Simulation summary

According to r²SCAN+rVV10, wurtzite-derived orthorhombic zinc tin nitride (space group Pna2_1) has an E_f of -0.15 eV/atom. At the DFT-r2SCAN level, a (103)-oriented surface of BeGa2Te4 (space group I-4) shows a surface energy of 0.42 J/m2. According to a learned potential, ordered Ba0.25Sr0.75O (space group Pm-3m) (pair: Ba Sr) has a ML-potential energy change for the most favourable interchange of two atoms (ML-relaxed cells, not DFT-relaxed) of -0.45 eV and an energy above the parent crystal of the most favorable other chemical ordering, from a machine-learning interatomic potential in cells optimized by it and not by DFT (smallest cells, or any if clearly below the parent) of -26 meV atom⁻¹. According to r²SCAN+rVV10, Mg3ZnSe4 (space group Pmn21) (temperature: 300) has a LTC in the direction of easiest heat flow at 300 K from the phonon Boltzmann equation at the r2SCAN level of 12.29 W/(m·K), an average lattice thermal conductivity κL at 300 K without isotope scattering (Boltzmann transport equation, r2SCAN) of 12.57 W/(m·K), a four-phonon contribution to the total scattering rate of heat-carrying phonons at 300 K (BTE, r2SCAN) of 16.1 %, a mean free path above which phonons carry half of the heat at 300 K (Boltzmann transport, r²SCAN) of 114.4 nm, a κ_lat along the a axis at 300 K from the phonon Boltzmann equation in r2SCAN of 11.92 W/(m·K) and a phonon thermal conductivity along b at 300 K from r²SCAN Boltzmann transport calculations of 11.52 W/(m·K).